DFT results

compound & functional & d_min(adatom–Cu) at the lowest-energy adsorption site [Å] & adatom z coordinate at its ground-state site, with the clean surface's topmost atom at z = 0 [Å] & Bader charge at the most stable site [e] & Hirshfeld spin moment (absolute value) of the adsorbed atom at its global-minimum adsorption site [μB] \\
\hline
isolated Au adatom on Cu(110) under 3% biaxial tensile strain & r2SCAN+rVV10 & 2.49 & 1.29 & -0.43 & 0.00 \\